Computed values

Q: What does LDA give for ZrTiWSi6 (P2) (remark: doubtful: it includes the strain energy of another functional's geometry)?
A: The heat of formation is -0.6 eV per atom.

Q: What does PBE+D3 give for In5GaAsBi5 (Pmm2)?
A: The heat of formation is 0.0 eV per atom.

Task: estimate the vdW-DF2 result for MnFePt3Ni3 (P-4m2).
Answer: heat of formation -0.2 eV per atom

Task: estimate the PBE result for TaNbC2 (P-6m2).
Answer: heat of formation -0.6 eV per atom

Task: estimate the SevenNet-l3i5 (machine-learned potential) result for BeCe2As2Te (P-6m2) (remark: doubtful: it relaxed to a cell whose proportions differ from the given one's by over 8%).
Answer: heat of formation -0.7 eV per atom

Task: estimate the PBEsol result for Ge2NbZrO6 (P4/mmm).
Answer: heat of formation -2.0 eV per atom

Task: estimate the PBE result for Dy2Fe3B6 (Cmmm).
Answer: heat of formation -0.5 eV per atom

Task: estimate the PBEsol result for Au3Ag3Sn2 (Pm) (remark: doubtful: it includes the strain energy of another functional's geometry).
Answer: heat of formation -0.1 eV per atom

Q: What does revPBE give for VMoSe5 (I4mm) (remark: doubtful: it includes the strain energy of another functional's geometry)?
A: The heat of formation is 0.0 eV per atom.

Q: What does PET-OMat-S (machine-learned potential) give for Co3NiIn2 (Amm2) (remark: doubtful: it relaxed to a cell whose proportions differ from the given one's by over 8%)?
A: The heat of formation is 0.2 eV per atom.

Q: What does PBEsol give for GaSc2Al3N6 (Amm2)?
A: The heat of formation is -1.3 eV per atom.

Task: estimate the PET-OMat-S+D3(BJ) (machine-learned potential) result for iridarsenite (iridium diarsenide) (P2_1/c).
Answer: heat of formation -0.5 eV per atom